formula  space group  method  result
Y$_2$Pt$_3$Al$_9$  C2/c  DFT-r2SCAN  N(E$_F$) with SOC 0.27 per eV per atom; atomisation energy per atom including spin-orbit effects 4.90 eV atom⁻¹
Ca$_8$Mg$_2$Pt  C2/m  DFT-r2SCAN  N(E$_F$) with SOC 0.97 per eV per atom; atomisation energy per atom including spin-orbit effects 2.50 eV atom⁻¹
Y3IrPt2In3  P-62m  DFT-r2SCAN  N(E$_F$) with SOC 0.71 per eV per atom
YAuAl3  I4mm  DFT-r2SCAN  N(E$_F$) with SOC 0.23 per eV per atom
tetragonal F8KNa2Th  No. 119  DFT-r2SCAN  N(E$_F$) with SOC 0.99 per eV per atom
YIr4Zn8  I4/mmm  DFT-r2SCAN  N(E$_F$) with SOC 0.34 per eV per atom; atomisation energy per atom including spin-orbit effects 3.57 eV atom⁻¹
Sc$_3$Pt$_2$Si$_3$  Cmcm  DFT-r2SCAN  N(E$_F$) with SOC 0.32 per eV per atom; atomisation energy per atom including spin-orbit effects 5.69 eV atom⁻¹
Sr2IrP  P21/m  r2SCAN+rVV10  N(E$_F$) with SOC 0.27 per eV per atom
Rb$_6$SnF$_{12}$  R-3  DFT-r2SCAN  N(E$_F$) with SOC 0.76 per eV per atom
Y$_3$Pd$_2$Sn$_4$  C2/m  DFT-r2SCAN  N(E$_F$) with SOC 0.57 per eV per atom
LaRh$_2$SnP  P4/nmm  DFT-r2SCAN  N(E$_F$) with SOC 0.38 per eV per atom
WRu$_3$  Pmmn  DFT-r2SCAN  N(E$_F$) with SOC 1.00 per eV per atom; atomisation energy per atom including spin-orbit effects 6.51 eV atom⁻¹
RhPt  R-3m  DFT-r2SCAN  N(E$_F$) with SOC 1.51 per eV per atom; atomisation energy per atom including spin-orbit effects 5.21 eV atom⁻¹
YSc2Au4In  R-3m  DFT-r2SCAN  N(E$_F$) with SOC 0.48 per eV per atom
Li3Zn2PtO6  C2/m  DFT-r2SCAN  N(E$_F$) with SOC 0.54 per eV per atom; atomisation energy per atom including spin-orbit effects 4.03 eV atom⁻¹
GaSnGe$_2$  I-42d  DFT-r2SCAN  N(E$_F$) with SOC 0.46 per eV per atom